DFT-HSE06 predicts that a near-interface O vacancy in SiO$_{2}$/4H-SiC(1$\bar{1}$00) (2.6 Å deep in the a-SiO$_{2}$ layer measured from interface 2, bonded to 2 Si) (remark: one site in one model) has a net spin moment (charge state 0) of 0.00 μB and a shortest distance across the vacancy, Si-Si (charge state 0) of 2.48 Å.